Calculations on the 119Sn Mössbauer spectrum of SrIrPdSn2 (P4/nmm) with r²SCAN yield an average Mössbauer isomer shift (IS) referenced to CaSnO<sub>3</sub> or SnO<sub>2</sub> of 1.71 mm/s. Calculations on Au<sub>2</sub>K<sub>2</sub>Rb<sub>2</sub>O (Immm, orthorhombic) with HSE06 yield a calculated bandgap of 1.7 eV. Calculations on TiScP (Pnma, orthorhombic) with r²SCAN yield an orbital-resolved DOS at E<sub>F</sub> for Sc 3d (eV⁻¹ per Sc atom) of 0.52, an orbital-resolved DOS at E<sub>F</sub> for Ti 3d (eV⁻¹ per Ti atom) of 0.68 and an orbital-resolved DOS at E<sub>F</sub> for P 3p (eV⁻¹ per P atom) of 0.050. Calculations on IrCu<sub>2</sub>Cl<sub>8</sub> (P-1, triclinic) with r2SCAN+rVV10 yield a ΔH<sub>f</sub> of -0.7 eV atom⁻¹.